At the GGA-PBEsol level, cobalt diffusion along the Σ11 (113)[1$\bar{1}$0] symmetric tilt grain boundary in face-centered cubic iridium (remark: the same calculation in r2SCAN missed its lab check) shows a segregation energy from its most stable site in bulk Ir (negative if bound) of -0.11 eV.